We ran r²SCAN + T-matrix and Boltzmann transport on the point defect $\mathrm{F_{As}}$ in cubic boron monoarsenide (neutral, F relaxed off-center, defect concentration 1 × 10²⁰ cm⁻³) (remark: this method missed its lab check) and found that its 200 K lattice thermal conductivity is 132 W/mK, its 400 K lattice thermal conductivity is 81.9 W/mK and its 600 K lattice thermal conductivity is 65.9 W/mK. We ran r²SCAN + T-matrix and Boltzmann transport on a vacancy on P's site in zinc-blende InP (F-43m) (charge +3, no free-carrier scattering, 1e20 defects/cm³) (remark: this method missed its lab check on dopants that give free carriers; the defect's scattering is probably a little low; a lower structure may have been missed; this charge state may not be the stable one) and found that its 200 K lattice thermal conductivity is 20.7 W/mK, its 400 K lattice thermal conductivity is 12.7 W/mK and its 600 K lattice thermal conductivity is 9.32 W/mK. When the point defect $\mathrm{P_{B}}$ in cubic boron nitride (q = +2, defect density 1×10²⁰ cm⁻³, without phonon-carrier scattering) is calculated with r²SCAN + T-matrix and Boltzmann transport (remark: this method missed its lab check on dopants that give free carriers; the defect's scattering is probably a little low), the 200 K lattice thermal conductivity is 985 W/mK, the 400 K lattice thermal conductivity is 378 W/mK and the 600 K lattice thermal conductivity is 289 W/mK. We ran r²SCAN + T-matrix and Boltzmann transport on Ga on Al's site in wurtzite AlN (P63mc) (neutral, 1e20 defects/cm³, averaged over directions) (remark: this method missed its lab check) and found that its 200 K lattice thermal conductivity is 286 W/mK, its 400 K lattice thermal conductivity is 138 W/mK and its 600 K lattice thermal conductivity is 94.0 W/mK. When the point defect $\mathrm{Pt_{C}}$ in 3C-carborundum (F$\bar{4}$3m, #216) (N$_{defect}$ = 1E+20 cm-3, zero defect charge) is calculated with HSE06 (partly with r²SCAN force constants) + T-matrix and Boltzmann transport (remark: the same calculation in r2SCAN missed its lab check; from a small supercell, whose images affect the defect strongly), the 200 K lattice thermal conductivity is 173 W/mK, the 400 K lattice thermal conductivity is 130 W/mK and the 600 K lattice thermal conductivity is 103 W/mK. We ran r²SCAN + T-matrix and Boltzmann transport on V_Ga in monoclinic gallia (1×10²⁰ defects per cm³ on octahedral gallium sites, each of charge -3, ignoring scattering by free electrons and holes, mean over crystal directions) (remark: this method missed its lab check on dopants that give free carriers; the defect's scattering is probably a little low; a lower structure may have been missed; this charge state may not be the stable one) and found that its 200 K lattice thermal conductivity is 19.9 W/mK, its 400 K lattice thermal conductivity is 10.6 W/mK and its 600 K lattice thermal conductivity is 7.37 W/mK. When the point defect $\mathrm{Se_{As}}$ in indium(III) arsenide (q = +1, defect density 1×10²⁰ cm⁻³, without phonon-carrier scattering) is calculated with HSE06 (partly with r²SCAN force constants) + T-matrix and Boltzmann transport (remark: the same calculation in r2SCAN missed its lab check on dopants that give free carriers; the defect's scattering is probably a little low), the 200 K lattice thermal conductivity is 36.6 W/mK, the 400 K lattice thermal conductivity is 17.1 W/mK and the 600 K lattice thermal conductivity is 10.7 W/mK. When the point defect $\mathrm{P_{Hf}}$ in baddeleyite-type hafnium dioxide (orientationally averaged, 1×10²⁰ cm⁻³ defects in the -1 charge state, P displaced from the lattice site on relaxation, without phonon–carrier scattering) is calculated with r²SCAN + T-matrix and Boltzmann transport (remark: this method missed its lab check on dopants that give free carriers; the defect's scattering is probably a little low; the host's anharmonic force constants fit less well than usual), the 200 K lattice thermal conductivity is 16.2 W/mK, the 400 K lattice thermal conductivity is 8.37 W/mK and the 600 K lattice thermal conductivity is 5.84 W/mK. When the point defect $\mathrm{Y_{In}}$ in IGZO (R3m, #160) (1 × 10²⁰ neutral defects per cm³, ordered configuration, averaged over crystal directions) is calculated with HSE06 (partly with r²SCAN force constants) + T-matrix and Boltzmann transport (remark: the same calculation in r2SCAN missed its lab check; the real, disordered material conducts heat much less well), the 200 K lattice thermal conductivity is 43.0 W/mK, the 400 K lattice thermal conductivity is 17.4 W/mK and the 600 K lattice thermal conductivity is 10.9 W/mK. When the point defect $\mathrm{N_{Ge}}$ in zinc blende Ge$_{0.5}$Si$_{0.5}$ (ordered model, charge state 0, 1 unpaired spin, off-center N after relaxation, defect density 1e20 cm^-3) is calculated with HSE06 (partly with r²SCAN force constants) + T-matrix and Boltzmann transport (remark: the same calculation in r2SCAN missed its lab check; leaves out scattering by the defect's spin or reorientation; from a small supercell, whose images affect the defect strongly; the real, disordered material conducts heat much less well), the 200 K lattice thermal conductivity is 66.9 W/mK, the 400 K lattice thermal conductivity is 39.5 W/mK and the 600 K lattice thermal conductivity is 30.1 W/mK. When P on O's site in rutile SnO2 (P42/mnm) (charge +5, P relaxed off the site, like an interstitial beside a vacancy, no free-carrier scattering, 1e20 defects/cm³, averaged over directions) is calculated with r²SCAN + T-matrix and Boltzmann transport (remark: this method missed its lab check on dopants that give free carriers; the defect's scattering is probably a little low; its structure depends on the supercell's size), the 200 K lattice thermal conductivity is 23.7 W/mK, the 400 K lattice thermal conductivity is 15.3 W/mK and the 600 K lattice thermal conductivity is 11.7 W/mK. When the point defect $\mathrm{Y_{Ga}}$ in gallium(III) arsenide (N$_{defect}$ = 1E+20 cm-3, zero defect charge) is calculated with PBEsol (partly with r²SCAN force constants) + T-matrix and Boltzmann transport (remark: the same calculation in r2SCAN missed its lab check; from a small supercell, whose images affect the defect strongly), the 200 K lattice thermal conductivity is 24.5 W/mK, the 400 K lattice thermal conductivity is 13.9 W/mK and the 600 K lattice thermal conductivity is 9.78 W/mK. When the point defect $\mathrm{Sb_{Si}}$ in β-trisilicon tetranitride (P6$_{3}$/m, #176) (direction-averaged, q = +1, n$_{def}$ = 1e20 cm⁻³, carrier-phonon scattering not included) is calculated with r²SCAN + T-matrix and Boltzmann transport (remark: this method missed its lab check on dopants that give free carriers; the defect's scattering is probably a little low; may not be converged in the phonon mesh; this method makes the pure crystal's conductivity far too high), the 200 K lattice thermal conductivity is 95.7 W/mK, the 400 K lattice thermal conductivity is 58.0 W/mK and the 600 K lattice thermal conductivity is 42.8 W/mK. When the point defect $\mathrm{As_{O}}$ in magnesia (defect charge +1, spin moment 2 μ$_{B}$, concentration 1·10²⁰ cm⁻³, neglecting scattering by free electrons and holes) is calculated with HSE06 (partly with r²SCAN force constants) + T-matrix and Boltzmann transport (remark: the same calculation in r2SCAN missed its lab check on dopants that give free carriers; the defect's scattering is probably a little low; leaves out scattering by the defect's spin or reorientation), the 200 K lattice thermal conductivity is 47.5 W/mK, the 400 K lattice thermal conductivity is 27.2 W/mK and the 600 K lattice thermal conductivity is 18.9 W/mK. We ran HSE06 (partly with r²SCAN force constants) + T-matrix and Boltzmann transport on the point defect $\mathrm{B_{C}}$ in carbon (Fd$\bar{3}$m, #227) (q = -1, defect density 1×10²⁰ cm⁻³, without phonon-carrier scattering) (remark: the same calculation in r2SCAN missed its lab check on dopants that give free carriers) and found that its 200 K lattice thermal conductivity is 4960 W/mK, its 400 K lattice thermal conductivity is 1570 W/mK and its 600 K lattice thermal conductivity is 1010 W/mK. We ran PBEsol (partly with r²SCAN force constants) + T-matrix and Boltzmann transport on the point defect $\mathrm{Se_{As}}$ in aluminium arsenide (q = +1, defect density 1×10²⁰ cm⁻³, without phonon-carrier scattering) (remark: the same calculation in r2SCAN missed its lab check on dopants that give free carriers; the defect's scattering is probably a little low; the change in the bonds probably reaches beyond the atoms calculated) and found that its 200 K lattice thermal conductivity is 106 W/mK, its 400 K lattice thermal conductivity is 45.4 W/mK and its 600 K lattice thermal conductivity is 27.2 W/mK. When the point defect $\mathrm{Re_{Ge}}$ in germanium (q = -1, defect density 1×10²⁰ cm⁻³, without phonon-carrier scattering) is calculated with PBEsol (partly with r²SCAN force constants) + T-matrix and Boltzmann transport (remark: the same calculation in r2SCAN missed its lab check on dopants that give free carriers; the host's gap nearly or wholly closes in this functional), the 200 K lattice thermal conductivity is 44.3 W/mK, the 400 K lattice thermal conductivity is 24.3 W/mK and the 600 K lattice thermal conductivity is 16.6 W/mK. We ran r²SCAN + T-matrix and Boltzmann transport on Li on Si's site in diamond cubic Si (Fd-3m) (charge -1, 2 unpaired electrons, no free-carrier scattering, 1e20 defects/cm³) (remark: this method missed its lab check on dopants that give free carriers; leaves out scattering by the defect's spin or reorientation; rough, as its electronic state depends on the k-points; rough, as an atom is too loosely held to be harmonic) and found that its 200 K lattice thermal conductivity is 55.4 W/mK, its 400 K lattice thermal conductivity is 37.4 W/mK and its 600 K lattice thermal conductivity is 29.0 W/mK. Experiment gives ZrO2 (P21/c) a thermal conductivity of 7.1 W/(m K) (monoclinic, ceramic, 298 K). When monoclinic zirconium oxide (isotropic average) is calculated with HSE06 (partly with r²SCAN force constants) + Boltzmann transport (3- and 4-phonon and isotope scattering) (remark: not checked against measurements; the host's anharmonic force constants fit less well than usual), the 200 K lattice thermal conductivity is 18.4 W/mK, the 300 K lattice thermal conductivity is 11.1 W/mK, the 400 K lattice thermal conductivity is 8.18 W/mK and the 600 K lattice thermal conductivity is 5.59 W/mK. When the point defect $\mathrm{Bi_{Zn}}$ in zinc(II) oxide (direction-averaged, q = +1, n$_{def}$ = 1e20 cm⁻³, carrier-phonon scattering not included) is calculated with r²SCAN + T-matrix and Boltzmann transport (remark: this method missed its lab check on dopants that give free carriers; the defect's scattering is probably a little low), the 200 K lattice thermal conductivity is 31.2 W/mK, the 400 K lattice thermal conductivity is 18.7 W/mK and the 600 K lattice thermal conductivity is 13.0 W/mK. We ran r²SCAN + T-matrix and Boltzmann transport on the point defect $\mathrm{H_{P}}$ in zinc blende aluminium phosphide (F$\bar{4}$3m, #216) (1×10²⁰ cm⁻³ neutral defects, hydrogen relaxed off-site into a vacancy–interstitial-like configuration) (remark: this method missed its lab check) and found that its 200 K lattice thermal conductivity is 51.9 W/mK, its 400 K lattice thermal conductivity is 31.6 W/mK and its 600 K lattice thermal conductivity is 23.5 W/mK. We ran HSE06 (partly with r²SCAN force constants) + T-matrix and Boltzmann transport on interstitial Li in zinc-blende BP (F-43m) (charge +1, no free-carrier scattering, 1e20 defects/cm³) (remark: the same calculation in r2SCAN missed its lab check on dopants that give free carriers) and found that its 200 K lattice thermal conductivity is 719 W/mK, its 400 K lattice thermal conductivity is 288 W/mK and its 600 K lattice thermal conductivity is 184 W/mK. We ran PBEsol (partly with r²SCAN force constants) + T-matrix and Boltzmann transport on Zn on Ga's site in zinc-blende GaSb (F-43m) (charge -1, no free-carrier scattering, 1e20 defects/cm³) (remark: the same calculation in r2SCAN missed its lab check on dopants that give free carriers; the defect's scattering is probably a little low; the host's gap nearly or wholly closes in this functional) and found that its 200 K lattice thermal conductivity is 43.3 W/mK, its 400 K lattice thermal conductivity is 19.3 W/mK and its 600 K lattice thermal conductivity is 11.5 W/mK. We ran r²SCAN + T-matrix and Boltzmann transport on the point defect $\mathrm{N_{P}}$ in gallium(III) phosphide (N$_{defect}$ = 1E+20 cm-3, zero defect charge) (remark: this method missed its lab check) and found that its 200 K lattice thermal conductivity is 122 W/mK, its 400 K lattice thermal conductivity is 58.6 W/mK and its 600 K lattice thermal conductivity is 37.3 W/mK.